First-principles data

| compound | space group | theory | result |
|---|---|---|---|
| Fe₃Ni₃Ga₂ | Pmmm, No. 47 | r²SCAN | mean Bader basin volume (Fe) 11.2 Å³; mean Bader basin volume (Ni) 12.1 Å³; mean Bader basin volume (Ga) 12.2 Å³ |
| BiNiRhO₆ | P4₂nm, No. 102 | r²SCAN+U | mean Bader basin volume (Bi) 13.0 Å³; mean Bader basin volume (Ni) 8.5 Å³; mean Bader basin volume (Rh) 10.3 Å³; mean Bader basin volume (O) 11.9 Å³ |
| La₃Rh₇B₂ | I4/mmm, No. 139 | r²SCAN | mean Bader basin volume (La) 19.8 Å³; mean Bader basin volume (Rh) 18.6 Å³; mean Bader basin volume (B) 6.8 Å³ |
| Ni₅Pt | Cmmm, No. 65 | r²SCAN | mean Bader basin volume (Ni) 10.4 Å³; mean Bader basin volume (Pt) 16.5 Å³ |
| Ca₃AgO₄ | Cmmm, No. 65 | r²SCAN | mean Bader basin volume (Ag) 16.4 Å³; mean Bader basin volume (Ca) 11.4 Å³; mean Bader basin volume (O) 14.4 Å³ |
| Na₄NiTeO₆ | P-1, No. 2 | r²SCAN+U | mean Bader basin volume (Na) 7.9 Å³; mean Bader basin volume (Ni) 9.4 Å³; mean Bader basin volume (Te) 8.8 Å³; mean Bader basin volume (O) 14.5 Å³ |
| NiRh | C2, No. 5 | r²SCAN | mean Bader basin volume (Ni) 10.6 Å³; mean Bader basin volume (Rh) 14.2 Å³ |
| NiPd₈Al₂ | Immm, No. 71 | r²SCAN | mean Bader basin volume (Ni) 11.3 Å³; mean Bader basin volume (Pd) 17.3 Å³; mean Bader basin volume (Al) 5.9 Å³ |
| MgMnSiO₅ | P-1, No. 2 | r²SCAN+U | mean Bader basin volume (Mg) 5.1 Å³; mean Bader basin volume (Mn) 6.5 Å³; mean Bader basin volume (Si) 2.8 Å³; mean Bader basin volume (O) 12.9 Å³ |
| BiAlO3 | R3m | r²SCAN | mean Bader basin volume (Bi) 16.8 Å³; mean Bader basin volume (Al) 3.2 Å³; mean Bader basin volume (O) 12.0 Å³ |
| Ge3Br5F | Cm | r²SCAN+rVV10 | mean Bader basin volume (Ge) 20.4 Å³; mean Bader basin volume (Br) 37.7 Å³; mean Bader basin volume (F) 17.2 Å³ |
| C₁₈H₁₇ClN₂O₂ | P-1, No. 2 | r²SCAN+rVV10 | mean Bader basin volume (C) 9.9 Å³; mean Bader basin volume (H) 6.1 Å³; mean Bader basin volume (O) 16.8 Å³; mean Bader basin volume (N) 12.8 Å³; mean Bader basin volume (Cl) 28.6 Å³ |
| Rb₄Au₇Sn₂ | R-3m, No. 166 | r²SCAN | mean Bader basin volume (Rb) 29.3 Å³; mean Bader basin volume (Au) 31.6 Å³; mean Bader basin volume (Sn) 28.6 Å³ |
| CsCeCoS₃ | Cmcm, No. 63 | r²SCAN+rVV10 | mean Bader basin volume (Cs) 36.8 Å³; mean Bader basin volume (Ce) 18.9 Å³; mean Bader basin volume (Co) 13.4 Å³; mean Bader basin volume (S) 31.3 Å³ |
| Rb₃SrPu₂O₉ | Cm, No. 8 | r²SCAN+U | mean Bader basin volume (Rb) 23.5 Å³; mean Bader basin volume (Sr) 16.6 Å³; mean Bader basin volume (Pu) 13.7 Å³; mean Bader basin volume (O) 15.3 Å³ |
| NbN₂F₅ | Imm2, No. 44 | r²SCAN+rVV10 | mean Bader basin volume (Nb) 9.1 Å³; mean Bader basin volume (N) 16.3 Å³; mean Bader basin volume (F) 15.7 Å³ |
| VO(OH)2 | C2/c | r²SCAN+U+rVV10 | mean Bader basin volume (V) 7.3 Å³; mean Bader basin volume (O) 13.3 Å³; mean Bader basin volume (H) 1.4 Å³ |
| Sr₇Os₄O₁₉ | C2/m, No. 12 | r²SCAN | mean Bader basin volume (Sr) 15.8 Å³; mean Bader basin volume (Os) 9.9 Å³; mean Bader basin volume (O) 12.6 Å³ |
| Sr₂Pb₂CuFeO₆ | Pmc2₁, No. 26 | r²SCAN+U | mean Bader basin volume (Sr) 16.3 Å³; mean Bader basin volume (Pb) 24.0 Å³; mean Bader basin volume (Cu) 16.3 Å³; mean Bader basin volume (Fe) 7.4 Å³; mean Bader basin volume (O) 13.9 Å³ |
| HfRhAu₂ | Cmcm, No. 63 | r²SCAN | mean Bader basin volume (Hf) 12.4 Å³; mean Bader basin volume (Rh) 17.2 Å³; mean Bader basin volume (Au) 18.9 Å³ |
| K₄UO₂(CO₃)₃ | C2/c, No. 15 | r²SCAN | mean Bader basin volume (K) 19.5 Å³; mean Bader basin volume (U) 14.2 Å³; mean Bader basin volume (C) 3.4 Å³; mean Bader basin volume (O) 16.4 Å³ |
| CmCO | C2/m, No. 12 | r²SCAN | mean Bader basin volume (Cm) 17.7 Å³; mean Bader basin volume (C) 15.0 Å³; mean Bader basin volume (O) 13.6 Å³ |
| BaRuGe₂ | P2₁/m, No. 11 | r²SCAN | mean Bader basin volume (Ba) 25.2 Å³; mean Bader basin volume (Ru) 20.8 Å³; mean Bader basin volume (Ge) 22.1 Å³ |
| CaMgAuAl | Amm2 | r²SCAN | mean Bader basin volume (Ca) 15.0 Å³; mean Bader basin volume (Mg) 9.3 Å³; mean Bader basin volume (Au) 41.9 Å³; mean Bader basin volume (Al) 21.3 Å³ |
| TaNb₅Pt₂ | P-4m2, No. 115 | r²SCAN | mean Bader basin volume (Ta) 15.8 Å³; mean Bader basin volume (Nb) 15.2 Å³; mean Bader basin volume (Pt) 23.2 Å³ |
| RaHgO₂ | R-3m, No. 166 | r²SCAN+rVV10 | mean Bader basin volume (Ra) 30.0 Å³; mean Bader basin volume (Hg) 34.4 Å³; mean Bader basin volume (O) 18.2 Å³ |
| Li₃Ta₃TeO₁₂ | P1, No. 1 | r²SCAN | mean Bader basin volume (Li) 3.0 Å³; mean Bader basin volume (Ta) 9.0 Å³; mean Bader basin volume (Te) 8.3 Å³; mean Bader basin volume (O) 13.6 Å³ |
| Na₂UPo₃ | C2/m, No. 12 | r²SCAN+rVV10 | mean Bader basin volume (Na) 10.4 Å³; mean Bader basin volume (U) 24.2 Å³; mean Bader basin volume (Po) 53.3 Å³ |
| Rb2LiGaBi2 | Ibam | r²SCAN+rVV10 | mean Bader basin volume (Rb) 32.0 Å³; mean Bader basin volume (Li) 4.5 Å³; mean Bader basin volume (Ga) 21.4 Å³; mean Bader basin volume (Bi) 56.0 Å³ |
| Ba₃CeTh₂As₆ | C2/m, No. 12 | r²SCAN+rVV10 | mean Bader basin volume (Ba) 28.4 Å³; mean Bader basin volume (Ce) 21.3 Å³; mean Bader basin volume (Th) 23.9 Å³; mean Bader basin volume (As) 37.0 Å³ |
| Zr₃Pd₇ | C2/m, No. 12 | r²SCAN | mean Bader basin volume (Zr) 13.0 Å³; mean Bader basin volume (Pd) 18.1 Å³ |
| Y₄MgRh₅ | P4/mmm, No. 123 | r²SCAN | mean Bader basin volume (Y) 14.3 Å³; mean Bader basin volume (Mg) 5.7 Å³; mean Bader basin volume (Rh) 25.2 Å³ |